DFT results

Task: estimate the r2SCAN result for LaRh3Zn2 (P6/mmm).
Answer: atomic volume 17 A^3/atom

Task: estimate the r2SCAN result for WPt31S32 (Imm2, orthorhombic).
Answer: mass density 10.04 g/cm3, energy above the lowest-energy combination of other phases 53 meV per atom, cohesive energy Ec 4.86 eV per atom and electronic density of states at the Fermi level N(EF) 0.00 per eV per atom

Q: What does r2SCAN+rVV10 give for the (110) surface of In2SnS (I-42d)?
A: The ionization potential (IP) is 4.8 eV.

Q: What does phonons at Γ and the response to a field (r2SCAN+rVV10) give for GeSeS (I212121, orthorhombic) (temperature: 300, carriers: holes, doping: 19)?
A: The static dielectric constant used in AMSET is 9.0 and the effective energy of the polar optical phonons is 27 meV.